HISS gives MgNi2Zn3 (P6/mmm) a lowest optical phonon at the zone centre (negative if imaginary) of 45.97 cm⁻¹.
HSE predicts that monoclinic KNa₂POS₃ (Cm) (+4.5% biaxial strain in the (001) plane, other dimensions held) has a computed smallest direct gap of 4.398 eV.
r2SCAN+D3(BJ) gives trigonal TiMoS₃Se (P3m1) (+1.5% uniaxial strain along [11-20]) (remark: without LO-TO splitting) a top optical phonon of 424 cm⁻¹.
r2SCAN+D3(BJ) predicts that orthorhombic RbHS (Cmcm) (at 3 GPa, started as Cmcm) has a static permittivity of 6.0.
HISS predicts that monoclinic Al₆SbAsTe₄ (C2/m) has a volume of 23.0 Å³ per atom.
r²SCAN predicts that monoclinic ordered Ta₅Mo₀.₅W₀.₅ (C2/m) (-0.75% biaxial strain in the (001) plane) has a volume of 17.5 Å³ per atom.
GGA-PBEsol gives FeB-type HfSi (Pnma) (at 2.5 GPa) a computed band gap of 0.00 eV.
HSE gives Pb3Hg3SeTe5 (Pmm2) (on the lattice of Cd3Hg3SeTe5) a computed band gap of 0.88 eV.
BLYP predicts that orthorhombic Ga₃B₂Sb₅ (Imm2) (remark: doubtful: it includes the strain energy of another functional's geometry) has an energy of formation of 0.16 eV per atom.
GGA-PBEsol gives Ag10CoNi (I4/mmm) a volume of 15.6 Å³ per atom.
vdW-DF-C09 predicts that cubic TiV₂Au (F4̄3m) (on the lattice of TiV2Ir) has a density of states within about 0.2 eV of the Fermi level of 1.160 states/eV per atom and a mean Fermi velocity of 2.379 10⁵ m/s.
HSE06+D3(BJ) gives triclinic Tl₃InH₄S₄ (P1) a mean electron mass of 0.30 electron masses.